Computed values

Formula; Case; Functional; Remark; Initial-state gallium 1s core-electron binding energy minus its mean value in the film without defects [eV]; Initial-state Ga 1s core-level binding energy shift relative to the same atom in the defect-free structure [eV]
a-InGaZnO₄ model prepared by cooling at 3 K/ps; "Ga atom (bonded to 4 O; 3.32 Å from the defect) at interstitial H (charge +1; as a hydroxyl; nearest metals Zn at 2.3 Å, In at 2.7 Å, In at 2.7 Å, In at 2.8 Å and Zn at 3.0 Å)"; DFT-r2SCAN; "not checked against measurements; a learned potential made the glass; without the cell's charged background, about 0.2 eV higher per unit of positive charge; with the core hole its sign may differ"; 0.42; 0.01
amorphous Ga₂O₃; "Ga atom (bonded to 5 O; 3.88 Å from the defect) at an O vacancy (charge +2; the missing O was bonded to 3 Ga; nearest metals Ga at 2.2 Å, Ga at 2.4 Å, Ga at 2.7 Å, Ga at 3.4 Å and Ga at 3.5 Å)"; DFT-r2SCAN; "not checked against measurements; a learned potential made the glass; without the cell's charged background, about 0.2 eV higher per unit of positive charge; with the core hole its sign may differ"; 0.25; 0.00
amorphous indium gallium zinc oxide with an atomic ratio of In:Ga:Zn = 1:3:2; "Ga atom (bonded to 4 O; 3.66 Å from the defect) at an O vacancy (charge +2; the missing O was bonded to 1 In, 1 Ga and 2 Zn; nearest metals In at 2.4 Å, Zn at 2.5 Å, Zn at 2.8 Å, Ga at 3.0 Å and Ga at 3.3 Å)"; DFT-r2SCAN; "not checked against measurements; a learned potential made the glass; without the cell's charged background, about 0.2 eV higher per unit of positive charge; with the core hole its sign may differ"; 0.27; 0.21